crystal; functional; interface binding energy [meV Å⁻²]; vertical distance between the layers [Å]; interface dipole barrier [eV]
InOBr on BiITe; r2SCAN+rVV10; 9.90; 3.58; 0.0201
Cu2WS4 on BiOBr; r2SCAN+rVV10; 10.9; 3.30; 0.0307
1L-PdS₂/1L-SnS₂; r2SCAN+rVV10; 13.7; 3.24; -0.0475
1L-PtTe₂/1L-WSTe; r2SCAN+rVV10; 15.7; 3.96; 0.146
1L-Mo₀.₂₅W₀.₇₅Te₂/1L-GaSe; r2SCAN+rVV10; 14.5; 3.78; -0.0303
MgAl2S4 on HfS3; r2SCAN+rVV10; 14.4; 3.44; -0.00765
1L-CH/1L-Mo₀.₇₅W₀.₂₅Se₂; r2SCAN+rVV10; 15.1; 2.84; -0.0850
1L-PtSSe/1L-InSe; r2SCAN+rVV10; 12.9; 3.50; -0.0890
1L-SnO/1L-MoSeTe; r2SCAN+rVV10; 12.9; 4.01; 0.0131
1L-HfSe₃/1L-MoTeS; r2SCAN+rVV10; 17.6; 3.42; -0.105
1L-CF/1L-SiH; r2SCAN+rVV10; 8.33; 2.36; -0.0212
1L-LaOBr/1L-SnS; r2SCAN+rVV10; 12.6; 3.48; -0.136
1L-LaOBr/1L-In2Se3-tet; r2SCAN+rVV10; 10.4; 3.53; -0.0488
GeS on Bi2Te2Se; r2SCAN+rVV10; 17.1; 3.38; 0.0201
1L-BiOCl/1L-MgPSe₃; r2SCAN+rVV10; 11.2; 3.47; -0.0230
1L-YOBr/1L-PtSeS; r2SCAN+rVV10; 12.0; 3.41; -0.132